{"formula": "Ca(OH)2", "sg": "P-3m1", "xc": "r2SCAN+rVV10", "crystal density [g cm⁻³]": 2.34, "formation energy ΔEcp relative to the most competing phases [meV atom⁻¹]": -40, "atomisation energy per atom [eV atom⁻¹]": 4.57, "experimental value": "density = 2240 kg/m³ (hexagonal, 298 K), cohesive energy = 2097.9 kJ/mol (298.15 K, enthalpy of atomisation at 298 K)"}
{"formula": "Nb2TcRhAs2", "sg": "Pmn2_1", "xc": "DFT (r2SCAN)", "total magnetic moment per atom [μ_B/atom]": 0.00}
{"formula": "P-doped (10^17.62 cm⁻³) ZnTe alloyed with 11% ZnSe and grown at 1000 °C with an anion share of 0.27", "xc": "VASP (PBEsol)", "log₁₀ of the free-hole density nh in cm⁻³": 18.35, "acceptor transition level relative to the VBM [eV]": 0.0515, "log10 of the solubility limit in cm⁻³": 20.22, "μ − μ_sat [eV]": -1.08}
{"formula": "sample of AlAs grown at 900 °C (anion share 0.1) with 10^19.12 Be and 10^19.1 Te dopant atoms per cubic centimeter", "xc": "VASP (PBEsol)", "remark": "in holes, at the solubility limit", "log10 of the doping limit per cubic centimeter": 19.05}
{"formula": "Al-doped 4H-SiC (N_Al = 10^17.3 cm⁻³, T_growth = 1600 °C, anion share = 1)", "xc": "Our DFT code (r2SCAN)", "log₁₀ of the free-hole density nh in cm⁻³": 16.95, "μ − μ_sat [eV]": -1.67}
{"formula": "Be4P6N12Te", "sg": "I-43m", "case": "(100) surface", "xc": "DFT (r2SCAN)", "surface formation energy [J m⁻²]": 2.60}
{"formula": "GaAlS3", "sg": "R-3m", "xc": "HSE06+D3", "calculated Eg [eV]": 2.72}
{"formula": "zinc-doped GaAs with a dopant concentration of 10^17.85 cm⁻³, annealed at 400 °C after growth at 900 °C, an anion share of 0.5 and a hydrogen partial pressure of 10^−1 bar", "xc": "VASP (PBEsol with hybrid band edges)", "log₁₀ of the free-hole density nh in cm⁻³": 17.78, "log₁₀ of the concentration of compensating charges in cm⁻³": 14.84, "log10 of the solubility limit in cm⁻³": 20.10, "μ − μ_sat [eV]": -1.05}
{"formula": "LaAl2Si2", "sg": "P-3m1", "case": "(01-12) surface", "xc": "DFT (r2SCAN)", "surface formation energy [J m⁻²]": 0.89}
{"formula": "InAl3N4", "sg": "Pmn21", "xc": "DFT (r2SCAN)", "total magnetic moment per atom [μ_B/atom]": 0.00}
{"formula": "Td-niobium iridium tetratelluride", "xc": "r2SCAN+rVV10", "crystal density [g cm⁻³]": 8.28, "formation energy ΔEcp relative to the most competing phases [meV atom⁻¹]": -25, "atomisation energy per atom [eV atom⁻¹]": 4.53, "density of states at the Fermi energy [per eV per atom]": 0.17}
{"formula": "ThSnF6", "sg": "P2_1", "xc": "r2SCAN+rVV10", "crystal density [g cm⁻³]": 6.89, "formation energy ΔEcp relative to the most competing phases [meV atom⁻¹]": -6, "atomisation energy per atom [eV atom⁻¹]": 5.59}
{"formula": "Hg2Zr5N4", "sg": "R-3m", "xc": "DFT (r2SCAN)", "formation energy ΔEcp relative to the most competing phases [meV atom⁻¹]": 21, "density of states at the Fermi energy [per eV per atom]": 0.42}
{"formula": "ZrPt5Al2", "sg": "P4/mmm", "case": "(113) surface", "xc": "DFT (r2SCAN)", "surface formation energy [J m⁻²]": 1.59}
{"formula": "Si: the Si(001) surface with 2 Ge, 1 Si and 2 H added, structure 04d966", "xc": "Our DFT code (PBEsol)", "energy relative to the initial configuration [eV]": -1.77}
{"formula": "ThSi2", "sg": "I41/amd", "case": "(105) surface", "xc": "DFT (PBE)", "surface formation energy [J m⁻²]": 0.92}
{"formula": "ScIrIn", "sg": "Pnma", "xc": "DFT (r2SCAN)", "formation energy [eV atom⁻¹]": -0.73}
{"formula": "Pd8AuBi", "sg": "P4/m", "xc": "r2SCAN+rVV10", "formation energy [eV atom⁻¹]": -0.15}
{"formula": "ZnMo2O7", "sg": "P2_1", "xc": "DFT (r2SCAN)", "crystal density [g cm⁻³]": 3.62, "atomisation energy per atom [eV atom⁻¹]": 5.23}
{"formula": "Th2Rh2In", "sg": "P4/mbm", "xc": "DFT (r2SCAN)", "calculated Eg [eV]": 0.00}
{"formula": "HF with trifluoroacetic acid, 120 °C, 5000 Pa", "xc": "B3LYP-D3(BJ)", "remark": "the pressure is the additive's, beside 1,000 Pa of HF", "transition state energy ETS with the helper molecule on nitride [eV]": -0.46, "saddle point energy for additive-assisted oxide etching [eV]": 0.26}
{"formula": "ZrIr3B4", "sg": "P6_3/m", "xc": "DFT (PBEsol)", "calculated Eg [eV]": 0.00}
{"formula": "Ru3Pt/Os(0001), 50 °C, 1000 Pa", "xc": "VASP (RPBE)", "remark": "counted from water less hydrogen", "O adsorbate energy [eV]": 0.01}
{"formula": "Er3Ni2Bi3", "sg": "Imm2", "xc": "DFT (r2SCAN)", "formation energy [eV atom⁻¹]": -0.81}
{"formula": "TiGeSi", "sg": "Fdd2", "xc": "DFT (r2SCAN)", "formation energy [eV atom⁻¹]": -0.43}
{"formula": "Rh overlayer on Ru(0001) at a temperature of 160 °C and a pressure of 10 Pa", "xc": "Our DFT code (PBE)", "lowest exchange energy Eex with the second layer [eV]": 0.35, "O + H barrier height [eV]": 1.18, "E_act for OH + H [eV]": 0.78, "decimal logarithm of the time required for cleaning, in s": 0.33}
{"formula": "CaNi3(0001)", "sg": "R-3m", "xc": "PET-MAD", "transition-state energy ETS for dissociative adsorption of N2 (ML force field for both relaxation and energies) [eV]": -0.36, "ΔE_ads of undissociated N2 (relaxed and computed with an ML potential) [eV]": -1.50, "E_ads(dissociated N2, adjacent fragments, MLIP//MLIP) [eV]": -0.54}
{"formula": "δ3-molybdenum mononitride(10-11)", "xc": "r2SCAN+rVV10", "surface formation energy [J m⁻²]": 2.72}
{"formula": "BaY2PtO5", "sg": "P4/mbm", "xc": "TASK", "calculated smallest vertical gap minus fundamental gap at the TASK level [eV]": 0.07}
{"formula": "PbVO3Cl", "sg": "Pca2_1", "case": "spin polarisation off", "xc": "r2SCAN+rVV10", "volume [Å³ per atom]": 15.1}
{"formula": "Ba2Bi(110)", "sg": "I4/mmm", "xc": "DFT (PBE)", "remark": "perhaps lowered by a distortion", "surface formation energy [J m⁻²]": 0.31}
{"formula": "GaP with 1×10¹⁷ cm⁻³ Cd at +0.45% strain", "xc": "effective-mass theory with HSE06 parameters and dopant level", "remark": "the next with an even envelope", "energy difference between the ground state and the next level [meV]": 25.9}